Relaxed structures from a DFT study of S on Si's site at the 30° Shockley partial in Si (Fd-3m)

They can include metastable forms and reference structures, such as a clean host or a free molecule. Learned potentials proposed many of the starting structures, and made any amorphous part.

The defect in the dipole's cell (SSi575), relaxed in r2SCAN:
576
Lattice="20.5541 -18.8822 0.9265 19.5229 18.8822 -0.7957 0 0 15.3992" pbc="T T T"
Si 11.995 9.03 -0.314
Si 27.566 9.825 -0.266
Si 16.5 5.889 -0.151
Si 25.384 6.67 -0.176
Si 25.363 9.019 -0.185
Si 14.235 9.809 -0.198
Si 14.26 12.177 -0.179
Si 16.551 3.533 -0.087
Si 23.228 3.529 -0.073
Si 23.174 5.881 -0.125
Si 18.727 6.666 -0.123
Si 18.708 9.023 -0.137
Si 20.932 9.805 -0.133
Si 20.94 12.162 -0.104
Si 23.159 12.948 -0.131
Si 16.502 12.952 -0.114
Si 23.193 15.304 -0.065
Si 21.02 2.739 -0.048
Si 16.559 15.311 -0.041
Si 18.801 16.106 -0.016
Si 12.38 -0.41 0.139
Si 18.914 -0.397 0.079
Si 14.551 0.391 0.065
Si 21.119 0.385 0.06
Si 12.421 -2.777 0.264
Si 25.759 -2.747 0.252
Si 28.088 -6.66 0.404
Si 10.287 -6.034 0.434
Si 10.284 -3.726 0.435
Si 30.33 -3.444 0.445
Si 30.324 -5.836 0.505
Si 8.047 -6.726 0.555
Si 5.876 -2.773 0.671
Si 32.6 -2.717 0.83
Si 5.951 -0.391 0.849
Si 3.786 0.411 0.942
Si 39.551 -0.408 1.067
Si 37.36 0.397 1.12
Si 4.062 2.767 1.165
Si 6.33 3.532 1.245
Si 32.82 -0.376 1.283
Si 6.374 5.897 1.323
Si 33.115 3.609 1.433
Si 33.133 5.947 1.479
Si 8.624 6.649 1.521
Si 28.702 6.718 1.608
Si 28.687 9.056 1.63
Si 10.873 9.841 1.582
Si 9.186 -0.624 1.716
Si 10.951 2.695 1.68
Si 30.906 2.874 1.652
Si 13.137 5.88 1.681
Si 26.506 5.896 1.737
Si 15.36 9.03 1.739
Si 13.175 3.517 1.762
Si 26.549 3.542 1.788
Si 19.844 5.88 1.811
Si 15.368 6.668 1.759
Si 22.061 6.663 1.801
Si 22.039 9.016 1.788
Si 17.592 9.808 1.785
Si 24.255 9.798 1.75
Si 24.254 12.147 1.775
Si 17.608 12.168 1.814
Si 19.837 12.952 1.83
Si 28.83 -0.378 1.943
Si 24.479 0.389 1.938
Si 17.679 2.745 1.86
Si 24.351 2.743 1.852
Si 19.898 3.525 1.867
Si 19.887 15.31 1.902
Si 22.112 16.106 1.884
Si 15.596 -0.398 2.039
Si 22.274 -0.401 1.976
Si 11.246 0.368 2.036
Si 17.802 0.393 2.001
Si 17.963 -16.116 2.095
Si 20.188 -15.32 2.078
Si 20.238 -12.963 2.148
Si 20.176 -3.532 2.109
Si 15.724 -2.751 2.124
Si 22.395 -2.754 2.116
Si 15.821 -12.156 2.202
Si 22.465 -12.175 2.172
Si 15.817 -9.808 2.224
Si 22.486 -9.817 2.206
Si 18.031 -9.024 2.18
Si 18.013 -6.671 2.174
Si 24.709 -6.677 2.221
Si 13.568 -5.904 2.239
Si 20.228 -5.885 2.16
Si 13.526 -3.551 2.19
Si 26.904 -3.527 2.219
Si 11.386 -9.064 2.346
Si 24.715 -9.038 2.25
Si 26.941 -5.89 2.302
Si 9.169 -2.884 2.327
Si 29.127 -2.705 2.301
Si 30.891 0.614 2.263
Si 29.196 -9.851 2.407
Si 11.373 -6.726 2.369
Si 31.45 -6.659 2.464
Si 6.942 -5.956 2.5
Si 6.961 -3.618 2.546
Si 33.7 -5.905 2.663
Si 33.744 -3.541 2.738
Si 7.256 0.366 2.697
Si 36.013 -2.774 2.818
Si 2.716 -0.407 2.859
Si 0.525 0.398 2.912
Si 36.289 -0.419 3.039
Si 34.124 0.383 3.131
Si 7.477 2.707 3.151
Si 34.199 2.764 3.308
Si 32.029 6.717 3.424
Si 9.748 3.434 3.537
Si 29.792 3.717 3.544
Si 9.752 5.825 3.479
Si 29.789 6.025 3.544
Si 11.992 9.031 3.534
Si 11.988 6.65 3.579
Si 27.583 9.81 3.585
Si 14.318 2.737 3.728
Si 27.654 2.768 3.714
Si 16.495 5.883 3.7
Si 23.184 5.881 3.723
Si 18.722 6.664 3.728
Si 25.394 6.673 3.671
Si 18.708 9.022 3.712
Si 25.369 9.023 3.665
Si 14.231 9.814 3.651
Si 20.932 9.806 3.716
Si 14.253 12.183 3.676
Si 20.945 12.164 3.743
Si 23.168 12.95 3.717
Si 16.495 12.954 3.741
Si 27.697 0.4 3.84
Si 21.027 2.74 3.801
Si 16.544 3.526 3.766
Si 23.236 3.526 3.775
Si 16.547 15.313 3.819
Si 23.215 15.308 3.78
Si 18.787 16.105 3.841
Si 18.955 -0.394 3.915
Si 25.524 -0.4 3.912
Si 14.439 0.387 3.947
Si 21.161 0.387 3.898
Si 21.275 -16.117 3.994
Si 16.882 -15.315 4.044
Si 23.515 -15.318 4.025
Si 16.846 -3.534 4.047
Si 19.053 -2.746 4.022
Si 12.226 -0.428 4.046
Si 16.916 -12.958 4.108
Si 23.572 -12.952 4.101
Si 19.135 -12.172 4.081
Si 19.135 -9.815 4.098
Si 21.349 -9.02 4.115
Si 21.347 -6.669 4.09
Si 16.895 -5.885 4.094
Si 23.575 -5.897 4.129
Si 23.525 -3.541 4.063
Si 12.415 -2.774 4.121
Si 25.746 -2.748 4.106
Si 25.815 -12.185 4.168
Si 12.506 -9.834 4.241
Si 25.83 -9.82 4.192
Si 14.709 -9.026 4.157
Si 14.688 -6.678 4.151
Si 28.08 -9.04 4.309
Si 28.093 -6.661 4.252
Si 10.244 -5.914 4.291
Si 10.225 -3.553 4.299
Si 30.344 -3.453 4.289
Si 8.045 -6.726 4.407
Si 30.332 -5.841 4.351
Si 5.918 -2.792 4.513
Si 6.131 -0.43 4.636
Si 32.629 -2.735 4.66
Si 3.924 0.391 4.744
Si 30.935 0.611 4.719
Si 32.986 -0.404 5.029
Si 39.491 -0.408 4.957
Si 37.298 0.395 5.023
Si 4.084 2.755 5.002
Si 6.346 3.519 5.078
Si 6.387 5.888 5.163
Si 33.134 3.613 5.254
Si 33.143 5.951 5.324
Si 30.933 2.864 5.374
Si 8.633 6.646 5.367
Si 10.876 9.843 5.432
Si 10.923 2.681 5.545
Si 13.127 5.87 5.534
Si 28.698 6.721 5.507
Si 28.689 9.058 5.505
Si 13.159 3.502 5.616
Si 26.542 3.545 5.639
Si 26.5 5.898 5.595
Si 15.362 6.661 5.609
Si 22.063 6.662 5.647
Si 15.356 9.024 5.586
Si 22.038 9.015 5.637
Si 17.59 9.804 5.633
Si 24.253 9.796 5.6
Si 24.249 12.145 5.63
Si 28.987 -0.359 5.693
Si 17.685 2.744 5.708
Si 24.345 2.742 5.71
Si 19.901 3.525 5.714
Si 19.846 5.88 5.658
Si 17.611 12.163 5.66
Si 19.841 12.951 5.676
Si 19.894 15.308 5.744
Si 22.122 16.107 5.724
Si 15.632 -0.4 5.845
Si 17.829 0.391 5.822
Si 24.443 0.387 5.833
Si 20.181 -15.325 5.934
Si 22.247 -0.407 5.855
Si 17.952 -16.118 5.954
Si 20.233 -12.967 5.999
Si 15.831 -12.153 6.048
Si 22.455 -12.18 6.037
Si 22.518 -9.837 5.971
Si 18.03 -9.012 6.014
Si 18.003 -6.665 6.021
Si 20.218 -5.896 5.999
Si 13.533 -3.555 6.038
Si 20.174 -3.538 5.962
Si 15.73 -2.754 5.967
Si 22.39 -2.762 5.97
Si 11.089 0.349 5.987
Si 15.82 -9.806 6.076
Si 24.719 -9.023 6.115
Si 24.722 -6.666 6.067
Si 13.575 -5.907 6.082
Si 26.954 -5.879 6.148
Si 26.919 -3.511 6.064
Si 29.155 -2.691 6.136
Si 11.389 -9.067 6.173
Si 11.378 -6.731 6.171
Si 29.205 -9.853 6.255
Si 31.446 -6.657 6.319
Si 9.143 -2.873 6.305
Si 6.936 -5.959 6.354
Si 6.943 -3.622 6.425
Si 33.691 -5.899 6.522
Si 33.73 -3.53 6.604
Si 35.993 -2.766 6.678
Si 2.778 -0.406 6.656
Si 0.585 0.397 6.721
Si 7.091 0.394 6.651
Si 36.152 -0.402 6.935
Si 9.141 -0.621 6.961
Si 33.945 0.422 7.043
Si 7.448 2.724 7.022
Si 34.161 2.785 7.165
Si 9.747 5.831 7.333
Si 32.032 6.717 7.271
Si 9.733 3.443 7.393
Si 29.851 3.544 7.379
Si 29.833 5.905 7.386
Si 11.985 6.65 7.43
Si 11.994 9.03 7.384
Si 27.568 9.825 7.435
Si 16.5 5.888 7.549
Si 25.383 6.669 7.524
Si 25.363 9.019 7.515
Si 14.234 9.81 7.499
Si 14.259 12.177 7.52
Si 27.848 0.416 7.633
Si 14.331 2.737 7.574
Si 27.66 2.763 7.557
Si 16.551 3.532 7.614
Si 23.227 3.528 7.627
Si 23.173 5.881 7.575
Si 18.726 6.667 7.577
Si 18.707 9.023 7.563
Si 20.931 9.805 7.566
Si 20.939 12.162 7.595
Si 23.158 12.948 7.569
Si 16.501 12.952 7.585
Si 23.193 15.305 7.635
Si 25.635 -0.402 7.731
Si 21.019 2.737 7.652
Si 16.559 15.311 7.659
Si 18.801 16.105 7.683
Si 21.289 -16.117 7.839
Si 12.379 -0.411 7.839
Si 18.915 -0.402 7.779
Si 14.551 0.39 7.766
Si 21.119 0.382 7.76
Si 16.864 -15.314 7.899
Si 23.53 -15.329 7.861
Si 23.585 -12.971 7.941
Si 19.148 -12.176 7.933
Si 19.049 -9.835 7.938
S 21.354 -9.023 7.948
Si 21.344 -6.58 7.934
Si 16.838 -3.536 7.902
Si 23.524 -3.549 7.913
Si 19.048 -2.757 7.876
Si 16.915 -12.95 7.962
Si 25.826 -12.193 8.008
Si 25.854 -9.823 8.035
Si 14.711 -9.03 8.012
Si 14.681 -6.681 8.006
Si 16.891 -5.889 7.953
Si 23.591 -5.911 7.979
Si 12.422 -2.778 7.964
Si 25.757 -2.754 7.953
Si 12.497 -9.818 8.094
Si 28.09 -6.66 8.105
Si 10.288 -6.035 8.134
Si 10.284 -3.726 8.135
Si 30.33 -3.443 8.145
Si 28.09 -9.04 8.153
Si 30.326 -5.835 8.206
Si 8.048 -6.726 8.255
Si 5.877 -2.773 8.371
Si 32.6 -2.716 8.529
Si 5.952 -0.392 8.549
Si 3.787 0.409 8.641
Si 39.55 -0.409 8.767
Si 37.36 0.397 8.819
Si 4.065 2.763 8.864
Si 6.333 3.53 8.943
Si 32.821 -0.375 8.982
Si 6.379 5.895 9.021
Si 33.117 3.61 9.132
Si 33.137 5.949 9.178
Si 8.628 6.649 9.22
Si 28.701 6.717 9.308
Si 28.689 9.055 9.33
Si 10.878 9.842 9.282
Si 9.186 -0.624 9.416
Si 10.95 2.695 9.38
Si 30.908 2.875 9.351
Si 13.137 5.88 9.381
Si 26.506 5.895 9.437
Si 15.358 9.03 9.438
Si 24.254 9.798 9.45
Si 13.174 3.517 9.461
Si 26.549 3.541 9.487
Si 19.843 5.879 9.51
Si 15.368 6.668 9.459
Si 22.061 6.663 9.5
Si 22.038 9.016 9.488
Si 17.59 9.809 9.485
Si 24.254 12.148 9.475
Si 17.607 12.168 9.513
Si 19.836 12.952 9.53
Si 28.831 -0.378 9.643
Si 24.479 0.387 9.638
Si 17.68 2.742 9.561
Si 24.35 2.741 9.551
Si 19.898 3.524 9.567
Si 19.886 15.31 9.601
Si 22.112 16.106 9.584
Si 15.597 -0.4 9.739
Si 22.274 -0.406 9.675
Si 11.246 0.368 9.736
Si 17.803 0.389 9.701
Si 17.963 -16.116 9.795
Si 20.189 -15.323 9.777
Si 20.183 -3.545 9.804
Si 15.724 -2.753 9.826
Si 22.397 -2.761 9.817
Si 20.241 -12.966 9.851
Si 15.828 -12.155 9.903
Si 22.471 -12.197 9.866
Si 15.832 -9.809 9.92
Si 18.05 -9.015 9.893
Si 24.745 -9.035 9.948
Si 18.01 -6.669 9.879
Si 24.718 -6.679 9.924
Si 13.57 -5.904 9.941
Si 20.227 -5.903 9.876
Si 13.526 -3.552 9.891
Si 26.905 -3.527 9.92
Si 22.572 -9.871 10.018
Si 11.389 -9.064 10.047
Si 26.947 -5.89 10.004
Si 9.169 -2.884 10.027
Si 29.128 -2.704 10.001
Si 30.891 0.615 9.962
Si 29.206 -9.851 10.107
Si 11.375 -6.726 10.069
Si 31.452 -6.658 10.164
Si 6.942 -5.957 10.199
Si 6.961 -3.618 10.246
Si 33.701 -5.904 10.363
Si 33.745 -3.54 10.438
Si 7.256 0.366 10.398
Si 36.013 -2.774 10.517
Si 2.716 -0.406 10.56
Si 0.525 0.398 10.611
Si 36.289 -0.418 10.738
Si 34.125 0.383 10.83
Si 7.478 2.707 10.851
Si 34.199 2.765 11.008
Si 32.03 6.718 11.122
Si 9.748 3.434 11.237
Si 29.793 3.717 11.243
Si 9.753 5.826 11.178
Si 29.789 6.026 11.243
Si 11.994 9.032 11.235
Si 11.988 6.651 11.279
Si 27.582 9.81 11.283
Si 14.318 2.737 11.427
Si 27.654 2.768 11.414
Si 16.495 5.884 11.4
Si 23.183 5.88 11.422
Si 18.722 6.664 11.427
Si 25.394 6.673 11.37
Si 18.707 9.022 11.411
Si 25.369 9.023 11.364
Si 14.232 9.814 11.352
Si 20.931 9.806 11.415
Si 14.253 12.184 11.376
Si 20.945 12.164 11.443
Si 16.496 12.954 11.441
Si 23.167 12.95 11.416
Si 27.697 0.401 11.54
Si 21.028 2.739 11.5
Si 16.544 3.526 11.465
Si 23.236 3.526 11.474
Si 16.547 15.314 11.518
Si 23.215 15.308 11.48
Si 18.787 16.106 11.54
Si 18.958 -0.399 11.616
Si 25.525 -0.401 11.612
Si 14.439 0.387 11.647
Si 21.162 0.386 11.597
Si 21.275 -16.117 11.696
Si 16.883 -15.314 11.744
Si 23.518 -15.325 11.723
Si 19.057 -2.754 11.723
Si 12.226 -0.428 11.746
Si 16.918 -12.958 11.811
Si 23.577 -12.962 11.8
Si 19.137 -12.172 11.783
Si 19.147 -9.815 11.813
Si 21.364 -9.028 11.827
Si 21.351 -6.676 11.806
Si 16.899 -5.889 11.806
Si 23.579 -5.9 11.831
Si 16.848 -3.537 11.75
Si 23.527 -3.544 11.766
Si 12.414 -2.774 11.822
Si 25.747 -2.748 11.806
Si 25.819 -12.185 11.861
Si 12.512 -9.833 11.941
Si 25.854 -9.82 11.891
Si 14.717 -9.027 11.859
Si 14.691 -6.679 11.854
Si 28.096 -9.04 12.009
Si 28.097 -6.66 11.955
Si 10.244 -5.914 11.991
Si 10.224 -3.553 11.999
Si 30.346 -3.453 11.988
Si 8.045 -6.726 12.106
Si 30.333 -5.841 12.051
Si 5.917 -2.792 12.213
Si 6.131 -0.429 12.337
Si 32.63 -2.734 12.36
Si 3.924 0.392 12.446
Si 30.936 0.612 12.418
Si 32.986 -0.404 12.728
Si 39.491 -0.407 12.657
Si 37.298 0.395 12.723
Si 4.085 2.756 12.706
Si 6.346 3.521 12.777
Si 6.386 5.89 12.861
Si 33.133 3.613 12.954
Si 33.14 5.95 13.023
Si 30.933 2.864 13.073
Si 8.632 6.647 13.065
Si 10.88 9.843 13.136
Si 10.922 2.682 13.245
Si 13.127 5.87 13.234
Si 28.698 6.722 13.206
Si 28.688 9.059 13.204
Si 13.158 3.502 13.315
Si 26.543 3.546 13.338
Si 26.501 5.899 13.294
Si 15.362 6.661 13.309
Si 22.063 6.662 13.346
Si 15.356 9.024 13.286
Si 22.038 9.015 13.335
Si 17.59 9.804 13.334
Si 24.253 9.796 13.299
Si 24.249 12.145 13.329
Si 28.988 -0.359 13.392
Si 17.685 2.744 13.407
Si 24.346 2.744 13.41
Si 19.901 3.525 13.413
Si 19.846 5.88 13.357
Si 17.611 12.164 13.36
Si 19.841 12.951 13.376
Si 19.894 15.309 13.444
Si 22.122 16.107 13.424
Si 15.632 -0.399 13.544
Si 17.829 0.392 13.521
Si 24.445 0.39 13.533
Si 20.181 -15.319 13.634
Si 22.248 -0.403 13.554
Si 17.953 -16.117 13.654
Si 20.235 -12.962 13.703
Si 15.827 -12.153 13.748
Si 22.463 -12.173 13.721
Si 22.488 -9.815 13.747
Si 18.037 -9.023 13.74
Si 18.014 -6.671 13.73
Si 20.23 -5.889 13.721
Si 13.534 -3.555 13.739
Si 20.175 -3.535 13.663
Si 15.731 -2.753 13.667
Si 22.392 -2.756 13.67
Si 11.089 0.35 13.687
Si 15.823 -9.805 13.776
Si 24.721 -9.032 13.795
Si 24.717 -6.67 13.772
Si 13.574 -5.908 13.783
Si 26.951 -5.879 13.847
Si 26.92 -3.512 13.764
Si 29.156 -2.691 13.835
Si 11.388 -9.067 13.87
Si 11.378 -6.731 13.87
Si 29.21 -9.853 13.958
Si 31.448 -6.657 14.019
Si 9.142 -2.873 14.005
Si 6.935 -5.959 14.054
Si 6.942 -3.622 14.125
Si 33.692 -5.899 14.222
Si 33.731 -3.53 14.304
Si 35.994 -2.766 14.378
Si 2.777 -0.405 14.357
Si 0.584 0.399 14.421
Si 7.09 0.395 14.351
Si 36.152 -0.402 14.634
Si 9.141 -0.62 14.66
Si 33.945 0.42 14.743
Si 7.447 2.726 14.722
Si 34.158 2.782 14.865
Si 9.745 5.832 15.033
Si 32.03 6.717 14.97
Si 9.732 3.443 15.094
Si 29.851 3.544 15.079
Si 29.832 5.906 15.086
Si 11.984 6.651 15.13
Si 27.851 0.418 15.332
Si 14.331 2.738 15.273
Si 27.661 2.764 15.256
Si 25.638 -0.397 15.431
Si 21.288 -16.115 15.538
Si 16.861 -15.318 15.598
Si 23.528 -15.322 15.563
Si 23.579 -12.961 15.642
Si 19.129 -12.173 15.634
Si 21.355 -6.674 15.649
Si 16.84 -3.536 15.601
Si 23.532 -3.535 15.612
Si 19.047 -2.749 15.575
Si 16.907 -12.959 15.661
Si 25.822 -12.192 15.707
Si 19.145 -9.816 15.658
Si 25.843 -9.822 15.733
Si 14.705 -9.031 15.71
Si 21.366 -9.029 15.671
Si 14.681 -6.682 15.705
Si 16.89 -5.888 15.652
Si 23.581 -5.892 15.679
Si 12.493 -9.818 15.792
Si 28.083 -9.04 15.85
